Simulation summary

Within r²SCAN+rVV10, the band of the bend of OH bonded to Si (mixed with the Si-O stretch of OH bonded to Si; motion of the slab's own bonds; 4 modes per cell) on Si(100)-(2×1) surface made up of H–Si–Si–OH dimers with all OH groups on one side of the row (simulation cell of 1.2 nm²) is found to have an intensity-weighted average harmonic wavenumber of 915 cm-1 and a ν̃_harm with H replaced by ²H of 669 cm-1.
Within r²SCAN+rVV10//rev-vdW-DF2, MoOCl<sub>4</sub>(ads) → MoCl<sub>4</sub>(ads) + O(ads) on Mo(321) at a CO precoverage of 7.2 nm⁻² (A = 1.11 nm²) (remark: the same calculation in rev-vdW-DF2 missed its lab check on clean surfaces' barriers; the saddle has no imaginary mode on a rigid slab; the layer rearranges into a higher form than its reference, and a lower one may exist; any barrier to entering the layer is left out; further bonds break past the saddle) is found to have a transition-state energy referenced to the vapour-phase reactant of -4.64 eV.
Within RPBE, In_1 on Ir(100) (remark: the same calculation in r2SCAN+rVV10 missed its lab check on barriers) is found to have an E<sub>d</sub> (hopping, easiest direction) of 0.395 eV.
Within r²SCAN+rVV10 on rescaled rev-vdW-DF2 geometries, Si/Ti-terminated C54-TiSi<sub>2</sub>(131) with one Si atom 2.8 Å below the surface replaced by Hf (shortest axis a, longest axis c) (remark: the same calculation in rev-vdW-DF2 missed its lab check on pure metals) is found to have a substitution energy of Hf for Si relative to bulk Hf and bulk Si of 1.05 eV and an impurity segregation energy, E(this site) − E(same site type 4.6 Å deep) of -0.20 eV.
Within harmonic transition-state theory on rev-vdW-DF2, the elementary step Al(Me-amd)(C<sub>2</sub>H<sub>5</sub>)<sub>2</sub>* → Al(C<sub>2</sub>H<sub>5</sub>)<sub>2</sub>* + Me-amd* on the Al-terminated NiAl(100) surface (Me-amd: N,N'-dimethylacetamidinate) (remark: this method missed its lab check on barriers) is found to have a base-10 logarithm of the per-site reverse rate constant in s⁻¹ at 300 °C and unit coverages of 5.8 and a log10 of the reactive sticking coefficient at 300 °C of 0.0.
The etch step (*N)Si(OH)3 + H2O(g) → *NH + Si(OH)4(g) (H2O breaking the last Si-N back bond, with a neighbouring group of the surface as the proton's relay; once the site has reacted with 2 H2O) on β-Si3N4(0001) with 6.0 NH2 and 6.0 NH per nm² (1.50 nm² cell) was studied in rev-vdW-DF2//r²SCAN+rVV10 (remark: r2SCAN+rVV10 missed its lab check on barriers; a lower path may exist), where its forward barrier from the adsorbed state equals 1.78 eV, its ΔE<sub>TS</sub> vs. isolated reactants equals 1.17 eV and its backward barrier from the surface-bound products equals 2.27 eV.
Within ωB97X-D3(BJ), the gas-phase HfCl<sub>4</sub> + GeH<sub>3</sub> → HfCl<sub>3</sub> + GeH<sub>3</sub>Cl abstraction transition state (on the S = 1/2 spin surface) is found to have a magnitude of the imaginary wavenumber of 38 cm-1, a total Hirshfeld charge of the reactant 1 fragment of -0.28 e and a net spin population on the first reactant fragment of 0.95.
A Ga atom (bonded to 4 O; 3.73 Å from the defect) at an O vacancy with one H 3.0 Å away (charge -1; as H on metal; the missing O was bonded to 3 Ga; the metals nearest to the vacant site are Ga at 1.5 Å, Ga at 1.8 Å, Ga at 2.3 Å, Ga at 3.2 Å and Ga at 3.5 Å) in Ga<sub>2</sub>O<sub>3</sub> in the amorphous state was studied in r2SCAN meta-GGA (remark: not checked against measurements; a learned potential made the glass; metals trap two of the electrons; without the cell's charged background, about 0.2 eV higher per unit of positive charge; with the core hole its sign may differ), where its initial-state chemical shift of the Ga 1s binding energy from its mean in the defect-free film equals 0.19 eV and its initial-state Ga 1s core-level binding energy shift relative to the same atom in the defect-free structure equals 0.05 eV.
SiH<sub>2</sub>I<sub>2</sub> on the Si-terminated (10-12) surface of NbSi<sub>2</sub> precovered with 16.3 F/nm² (A = 1.53 nm²) was studied in optB88-vdW//rev-vdW-DF2 (remark: the same calculation in rev-vdW-DF2 missed its lab check on clean surfaces; the surface itself rearranges; it may split as it lands; the layer has a lower arrangement that the search missed; may include a further rebuilding of the surface), where its E<sub>ads</sub> (negative if bound) equals -0.57 eV.
Within HISS, a regular Si-Si bond with 2 added H atoms near the SiO<sub>2</sub>/Si<sub>0.5</sub>Ge<sub>0.5</sub>(001) interface, Si<sub>0.5</sub>Ge<sub>0.5</sub> strained to Si (depth in Si<sub>0.5</sub>Ge<sub>0.5</sub> = 1.6 Å, relative to interface 1) (remark: one site in one model; one charge is only metastable; the passivant doesn't stay bonded at the defect; the defect moves or rebonds away from this site; includes a wider rearrangement of the stack; its rebonding leaves an atom further out short of a bond; its depth differs with its charge; the same calculation in HSE06 missed its lab check) is found to have a +1/0 CTL relative to the Si<sub>0.5</sub>Ge<sub>0.5</sub> VBM of -1.88 eV.
the reaction Al(iPr-amd)(C2H5)* → Al(C2H5)* + iPr-amd* on Al/Cu-terminated η2-CuAl(001) (axes b < c < a) (iPr-amd: N,N'-diisopropylacetamidinate) was studied in r²SCAN+rVV10//rev-vdW-DF2 (remark: the same calculation in rev-vdW-DF2 missed its lab check; a much lower path may exist), where its barrier height from the adsorbed reactant to the transition state equals 1.36 eV.
interstitial N near the interface of amorphous Al2O3 on amorphous InGaZn4O7 (1.7 Å into the amorphous InGaZn4O7 from interface 1, bonded to 1 Al + 2 O at charge +3, bonded to 1 O + 3 Zn at charge -1) was studied in r2SCAN meta-GGA (remark: one site in one model; the glass itself may hold the carrier; not converged with the cell's size; its depth differs with its charge; the same calculation in HSE06 missed its lab check), where its (+3/+2) charge transition level above the a-InGaZn<sub>4</sub>O<sub>7</sub> VBM equals 0.39 eV.